{"compound": "C10H12O4S", "space_group": "#4", "method": "r2SCAN+rVV10", "computed direct band gap [eV]": 4.51}
{"compound": "C8H14S4", "space_group": "#2", "method": "r2SCAN+rVV10", "cell volume per atom [A^3/atom]": 10.0}
{"compound": "Zr3TiRu4", "space_group": "#47", "method": "r²SCAN", "absorption cross section per unit volume of a small sphere in water from 400 to 700 nm [μm²/μm³]": 9.2, "absorption cross section per unit volume of a small sphere in water from 700 to 1350 nm [μm²/μm³]": 4.2}
{"compound": "TaRuAs", "space_group": "#216", "method": "r²SCAN", "As 4p orbital occupancy per atom": 3.6, "As 4p-band center vs. VBM (occupied states) [eV]": -4.06}
{"compound": "Mg2Pd3Al2", "space_group": "#166", "method": "r²SCAN", "real part of the dielectric function at 633 nm": -15, "ε2 at 633 nm": 13}
{"compound": "Zr6PdGa", "space_group": "#200", "method": "r²SCAN", "ε2 at 0.5 eV excluding the intraband (Drude) term": 75, "ε2 at 0.75 eV excluding the intraband (Drude) term": 64, "ε2 at 1 eV excluding the intraband (Drude) term": 53, "ε2 at 1.25 eV excluding the intraband (Drude) term": 46, "ε2 at 1.5 eV excluding the intraband (Drude) term": 43, "ε2 at 2 eV excluding the intraband (Drude) term": 24}
{"compound": "Cs6CdS4", "space_group": "#186", "method": "HSE", "computed band gap [eV]": 2.80}
{"compound": "C6H14N4", "space_group": "#15", "method": "r2SCAN+rVV10 shifted to the HSE06 gap", "long-wavelength limit of the optical refractive index n∞": 1.69, "clamped-ion dielectric permittivity ε(∞)": 2.87, "refractive index at a wavelength of 589 nm": 1.74, "long-wavelength refractive-index anisotropy": 0.311, "birefringence (λ = 589 nm)": 0.381, "Abbe no.": 19}